Calculated properties

HSE06 run on V2NbTa2C5 in I4/mmm, (110) surface, 8.7 Å film finished: density of states N(E) averaged over approximately EF ± 0.2 eV = 0.385 states/eV per atom
HISS run on tetragonal ScHfSn in P4/nmm, tetragonal, (100) facet, 8.4 Å film finished: density of states N(E) averaged over approximately EF ± 0.2 eV = 0.733 states/eV per atom
PBEsol run on tetragonal CdO in I4/mcm, tetragonal finished: density of states N(E) averaged over approximately EF ± 0.2 eV = 0.092 states/eV per atom
HSE12 run on orthorhombic Fe3Al2B2 in Cmmm, orthorhombic, (100) facet, 7.2 Å film finished: density of states N(E) averaged over approximately EF ± 0.2 eV = 0.174 states/eV per atom, near-EF spin polarization = -3.70 %, maximum atom-resolved spin moment = 3.200 μ_B
LDA run on rhombohedral Ca4In3 in R-3, rhombohedral, (11-20) facet, 14.5 Å film finished: density of states N(E) averaged over approximately EF ± 0.2 eV = 0.805 states/eV per atom
r2SCAN run on tetragonal Cs2TcBr4I2 in I4/mmm, tetragonal finished: density of states N(E) averaged over approximately EF ± 0.2 eV = 1.477 states/eV per atom
r2SCAN run on tetragonal Au2CuIn in I4/mmm, tetragonal, (100) facet, 8.3 Å film finished: density of states N(E) averaged over approximately EF ± 0.2 eV = 0.309 states/eV per atom
r2SCAN run on VRh in P2/m, (001) surface, 6.5 Å film finished: density of states N(E) averaged over approximately EF ± 0.2 eV = 1.156 states/eV per atom